30 µm of 4H-GaN, doped to 2e15 cm⁻³ by PBE bands corrected to HSE06 with PBE electron-phonon scattering, in energy-diffusion and device equations => BV 4070 V
1.6 µm layer of doped (1 × 10¹⁵/cm³) AlGaAs₂ by diode avalanche simulation with ionisation coefficients from HSE06-matched PBE bands and PBE phonons => BV 58.5 V